First-principles data

At the DFT (r2SCAN) level, tetragonal Ga4Zn3RhLa2 (P-4m2, tetragonal) shows a CIELAB lightness L* of 81, an a* of -1, a CIELAB b* of 6 and a colour coordinate C* (CIELAB) of 6. At the DFT (r2SCAN) level, Ni3V2S8 (Pbam) shows a net spin moment of 0.00 Bohr magnetons per atom. At the r2SCAN+rVV10 shifted to the HSE06 gap level, rhombohedral ZnK4Cl6 (R-3c, rhombohedral) shows a n(0) of 1.64, an ion-clamped dielectric constant of 2.69, a RI at 589 nm of 1.66, an optical birefringence (λ → ∞) of 0.005, a Δn(589 nm) of 0.005 and an Abbe value of 47. At the r2SCAN+rVV10 level, hexagonal Ca2Sr3Sb3 (P6_3/mcm, hexagonal) shows a m(Sr) of 0.06 μB. At the r2SCAN+U level, orthorhombic FeNaK2O3 (Cmme, orthorhombic) shows a mean Bader charge on potassium atoms of 0.81 e, a mean Bader charge on sodium atoms of 0.85 e, a mean Bader charge on iron atoms of 1.70 e and a mean Bader charge on oxygen atoms of -1.39 e. According to DFT (r2SCAN), Sc4Nb2Al3C3 (C2/c) has a 3d orbital population per Sc atom (occupied states) of 1.8, a barycentre of the filled part of the Sc 3d band referenced to the Fermi energy of -2.03 eV, a 4d orbital population per Nb atom (occupied states) of 4.0, a barycentre of the filled part of the Nb 4d band referenced to the Fermi energy of -2.73 eV, a 3p orbital population per Al atom (occupied states) of 2.3 and a barycentre of the filled part of the Al 3p band referenced to the Fermi energy of -2.20 eV. According to r2SCAN+rVV10, cubic Rb3SbS3 (P2_13, cubic) has a me* of 2.00 m₀. According to DFT (r2SCAN), Rb3NaTiO4 (P21/c) has a 4p orbital population per Rb atom (occupied states) of 6.0, a VBM-referenced center of mass of the occupied Rb 4p partial DOS of -9.70 eV, a 3d orbital population per Ti atom (occupied states) of 2.2, a VBM-referenced center of mass of the occupied Ti 3d partial DOS of -1.58 eV, a 2p orbital population per O atom (occupied states) of 5.1 and a VBM-referenced center of mass of the occupied O 2p partial DOS of -0.98 eV. According to r2SCAN+rVV10, monoclinic LuCsGeS3 (P2_1/m, monoclinic) has an electron effective mass mn* (density of states) of 2.1 m₀, an effective density of states in the conduction band at 300 K of 7.4e+19 cm⁻³, an energy distance from the lowest conduction band to the next of 0.86 eV, a hole eff. mass of 0.97 m₀, a density of states effective mass of holes of 3.0 m₀ and an effective density of states in the valence band at 300 K of 1.3e+20 cm⁻³. According to DFT (r2SCAN), rhombohedral ZnLaPO (R-3m, rhombohedral) has an elastic modulus c11 of 181 GPa, an elastic modulus c12 of 68.5 GPa, an elastic modulus c13 of 53.9 GPa, an elastic modulus c33 of 173 GPa, an elastic modulus c44 of 48.1 GPa and an elastic modulus c14 of 2.4 GPa. At the r2SCAN+rVV10 level, monoclinic KRbGeSeS2 (C2/m, monoclinic) shows a 4p orbital population per Ge atom (occupied states) of 2.2, a 4p orbital population per Se atom (occupied states) of 4.8, a VBM-referenced center of mass of the occupied Se 4p partial DOS of -1.01 eV, a 3p orbital population per S atom (occupied states) of 4.8 and a VBM-referenced center of mass of the occupied S 3p partial DOS of -1.89 eV. According to DFT (r2SCAN), orthorhombic SnPbMg2K4 (Amm2, orthorhombic) has an effective mass of electrons along the crystallographic a axis of 0.13 m₀, an electron effective mass along the b axis of 0.24 m₀ and a c-axis electron effective mass of 0.70 m₀. At the DFT (r2SCAN) level, rhombohedral IrNi3La2 (R-3m, rhombohedral) shows an absolute value of the nuclear quadrupole coupling constant of nickel of 11.4 MHz and a highest zero-field quadrupole resonance frequency of the Ni nuclei of 6.24 MHz. At the r2SCAN+rVV10 shifted to the HSE06 gap level, triclinic C16H11OCl (P1, triclinic) shows an index of refraction at 589 nm along a principal axis tilted 28° from a of 1.58, a refractive index at 589 nm for light polarized at 33° to b of 2.03 and a principal index of refraction at λ = 589 nm with vibration direction 34° from c of 2.54. At the DFT (r2SCAN) level, Ra2ZnPuO6 (Fm-3m) shows a volume per atom of 15.1 Å^3/atom. According to DFT (r2SCAN), monoclinic AlLi5Si2O8 (C2, monoclinic) has a formation energy of -2.78 eV atom⁻¹.